Computed values

Crystal  Space group  System  Method  Remark  Result
ordered RbCl0.25Br0.75  Pm-3m  +2.4% uniaxial strain along [110], other dimensions held  BEEF-vdW  -  energy relative to the unstrained structure 1.308 meV atom⁻¹; stress along the uniaxial loading direction (positive for tension) 0.471 GPa
Li4AgCl5  R3m  +1% uniaxial strain along [1-100]  GGA-PBEsol  -  energy relative to the unstrained structure 0.114 meV atom⁻¹; stress along the uniaxial loading direction (positive for tension) 0.174 GPa
15R-ZnS  R3m  +1.2% uniaxial strain along [11-20]  MACE-MPA-0 (machine-learned potential)  -  energy relative to the unstrained structure 0.751 meV atom⁻¹; stress along the uniaxial loading direction (positive for tension) 0.987 GPa
Mg5SeTe4  I-4m2  -2% biaxial strain in the (001) plane  PET-OMAD-S (machine-learned potential)  -  energy relative to the unstrained structure 2.782 meV atom⁻¹; average in-plane stress (tensile positive) -0.721 GPa
IrPtSn4  P4/mmm  +0.8% biaxial strain in the (001) plane  LDA  -  energy relative to the unstrained structure 1.294 meV atom⁻¹; average in-plane stress (tensile positive) 1.360 GPa
Cd3HgSb4As4  R3m  +1.5% biaxial strain in the (0001) plane  r2SCAN+D3(BJ)+SOC  doubtful  energy relative to the unstrained structure 2.992 meV atom⁻¹
Co8N  Fm-3m  +4.5% shear strain between [001] and [110]  SevenNet-0 (machine-learned potential)  -  energy relative to the unstrained structure 5.167 meV atom⁻¹; shearing stress 3.539 GPa
fergusonite lanthanum orthoniobate  C2/c  +2.4% biaxial strain in the (001) plane  GGA-PBEsol  -  energy relative to the unstrained structure 5.552 meV atom⁻¹; average in-plane stress (tensile positive) 2.229 GPa
ordered Sc0.5In0.5N  P4/nmm  +0.75% biaxial strain in the (001) plane  r²SCAN  -  energy relative to the unstrained structure 1.276 meV atom⁻¹; average in-plane stress (tensile positive) 2.475 GPa
Ca3SeC3  Cmmm  +1% uniaxial strain along [010]  PBEsol+D4  -  energy relative to the unstrained structure 1.018 meV atom⁻¹; stress along the uniaxial loading direction (positive for tension) 1.601 GPa
In5AlAs6  P3m1  -2.25% uniaxial strain along [1-100], other dimensions held  PET-MAD-S 1.6+D3(BJ) (machine-learned potential)  -  energy relative to the unstrained structure 4.232 meV atom⁻¹; stress along the uniaxial loading direction (positive for tension) -2.271 GPa
ordered Mg0.25Cd0.75S  P3m1  +1.5% uniaxial strain along [0001]  PET-OMAD-S+D3(BJ) (machine-learned potential)  -  energy relative to the unstrained structure 1.008 meV atom⁻¹; stress along the uniaxial loading direction (positive for tension) 0.932 GPa
AlBN2  Cm  -0.5% biaxial strain in the (010) plane  r2SCAN+rVV10  -  energy relative to the unstrained structure 0.821 meV atom⁻¹; average in-plane stress (tensile positive) -2.638 GPa
chalcopyrite silver indium ditelluride  -  -2.4% biaxial strain in the (100) plane, other dimensions held  r²SCAN  -  energy relative to the unstrained structure 11.62 meV atom⁻¹; average in-plane stress (tensile positive) -2.405 GPa
Al2BAs3  P3m1  -1% uniaxial strain along [0001]  LDA  -  energy relative to the unstrained structure 1.135 meV atom⁻¹; stress along the uniaxial loading direction (positive for tension) -1.814 GPa
Hf2GeS4Se2  Cm  -0.5% uniaxial strain along [010]  r2SCAN+D3(BJ)  -  energy relative to the unstrained structure 0.244 meV atom⁻¹; stress along the uniaxial loading direction (positive for tension) -0.674 GPa
MgCu2GeSe4  I-42m  -1.5% uniaxial strain along [001]  r²SCAN  -  energy relative to the unstrained structure 0.657 meV atom⁻¹; stress along the uniaxial loading direction (positive for tension) -0.613 GPa
Sr4GeTeI2  P2/m  +3% uniaxial strain along [100], other dimensions held  GGA-PBEsol  -  energy relative to the unstrained structure 4.532 meV atom⁻¹; stress along the uniaxial loading direction (positive for tension) 1.282 GPa
bismuth oxyselenide  I4/mmm  -3% biaxial strain in the (110) plane  r²SCAN  -  energy relative to the unstrained structure 20.58 meV atom⁻¹; average in-plane stress (tensile positive) -6.042 GPa
Zr3GeO8  I-42m  +2% biaxial strain in the (110) plane, other dimensions held  rigid-ion Morse (force field)  -  energy relative to the unstrained structure 12.92 meV atom⁻¹; average in-plane stress (tensile positive) 8.682 GPa
InGa2N3  I-4m2  +1.5% uniaxial strain along [001]  GGA-PBEsol  -  energy relative to the unstrained structure 1.201 meV atom⁻¹; stress along the uniaxial loading direction (positive for tension) 2.116 GPa
NaAg4Br5  I4/mmm  -1.6% biaxial strain in the (001) plane  GGA-PBEsol  -  energy relative to the unstrained structure 2.905 meV atom⁻¹; average in-plane stress (tensile positive) -1.304 GPa
Mg2Y6Ga3Si  I4mm  -2.4% biaxial strain in the (001) plane  MACE-MPA-0 (machine-learned potential)  -  energy relative to the unstrained structure 2.804 meV atom⁻¹; average in-plane stress (tensile positive) -0.606 GPa
Pb4SSe2Te  R3m  -1.5% biaxial strain in the (11-20) plane  PET-OMat-S (machine-learned potential)  -  energy relative to the unstrained structure 3.308 meV atom⁻¹; average in-plane stress (tensile positive) -1.196 GPa
stannite-type AZTS  -  +1% biaxial strain in the (110) plane  vdW-DF3-opt1  -  energy relative to the unstrained structure 1.012 meV atom⁻¹; average in-plane stress (tensile positive) 1.008 GPa
barium zinc oxide  Cmcm  +3% biaxial strain in the (010) plane, other dimensions held  rigid-ion Morse (force field)  -  energy relative to the unstrained structure 15.21 meV atom⁻¹; average in-plane stress (tensile positive) 4.899 GPa